Q: What does r²SCAN give for Mg2SnGeP4 in I-4?
A: The frequency of the highest polar LO mode is 404 cm^-1.

Q: What does r²SCAN give for MgGa2S4 in C2/c?
A: The frequency of the highest polar LO mode is 444 cm^-1.

Task: estimate the r²SCAN and r²SCAN+rVV10 result for BaYAgS3 in P21/m.
Answer: frequency of the highest polar LO mode 309 cm^-1

Q: What does r²SCAN+U and HSE06 give for Dy2NiMnO6 in P21/c?
A: The frequency of the highest polar LO mode is 697 cm^-1.

Q: What does r²SCAN and r²SCAN+rVV10 give for CH3LaO7S in P4_3?
A: The frequency of the highest polar LO mode is 3663 cm^-1.

Q: What does r²SCAN and r²SCAN+rVV10 give for orthorhombic SiAs2 in Pbam?
A: The frequency of the highest polar LO mode is 445 cm^-1.

Task: estimate the r²SCAN result for Mg4Sb2O9 in P-3c1.
Answer: frequency of the highest polar LO mode 752 cm^-1

Q: What does r²SCAN and r²SCAN+rVV10 give for MgCdSeS in P3m1?
A: The frequency of the highest polar LO mode is 357 cm^-1.